Mg5 S1 Se3 Te1 (Cm), (31-2) surface
functional: r²SCAN+rVV10
surface energy: 0.49 J/m²